Calculated properties

TiRuNi₃Co₃ (Amm2, No. 38) | MACE-MPA-0 (machine-learned potential) | atomic volume: 11.9 Å³/atom
Ir₂Ni₃ (I4/mmm, No. 139) | PBEsol+DMFT | largest screened d-shell local moment in the paramagnetic phase: 0.171 Bohr magnetons | maximum instantaneous local moment of a d shell: 1.067 Bohr magnetons | mass enhancement m*/m: 1.389
ordered CoGa₀.₈Al₀.₂ (P4/mmm, No. 123), uniaxial [110] strain of +1.5% | HSE06 | strain energy Es: 2.287 meV per atom | stress along the uniaxial loading direction (positive for tension): 4.257 GPa
Na₃AsS₄ (I4̄2m, No. 121) | PET-OMAD-S (machine-learned potential) (remark: doubtful: it relaxed to a cell whose proportions differ from the given one's by over 8%) | shear modulus (VRH average): 7.01 GPa | modulus of elasticity (Hill average): 19.07 GPa | stiffness matrix element C11: 38.76 GPa | stiffness matrix element C12: 17.56 GPa | stiffness matrix element C13: 20.71 GPa | stiffness matrix element C33: 21.30 GPa
Ti₄HfSiN₂ (P6̄m2, No. 187) | PET-OMat-S (machine-learned potential) | atomic volume: 13.6 Å³/atom
Mo2V2S3Te5 (P3m1) | r²SCAN+rVV10 | magnetic moment per atom: 0.17 μB per atom
Ta₃Ir₄Co (P4/mmm, No. 123) | r2SCAN | formation energy per atom: -0.46 eV/atom
LaSiO (R-3m) | SevenNet-0 (machine-learned potential) | formation energy per atom: -2.12 eV/atom
ordered Hf₀.₂₅Zr₀.₅Ti₀.₂₅N (C2, No. 5) | r2SCAN | atomic volume: 11.4 Å³/atom
CoPtFe₆ (P6̄m2, No. 187) | PET-OMat-S (machine-learned potential) (remark: not the ground state) | formation energy per atom: 0.03 eV/atom
Cs₂HfF₆ (Fm3̄m, No. 225) | HSE06 | theoretical band-gap energy: 9.57 eV
Au3NbS3Se (R3m) | r2SCAN | harmonic average of the effective mass of holes over crystal directions: 0.585 mₑ | shear modulus (VRH average): 19.24 GPa | modulus of elasticity (Hill average): 49.30 GPa | stiffness matrix element C11: 62.15 GPa | stiffness matrix element C12: 22.90 GPa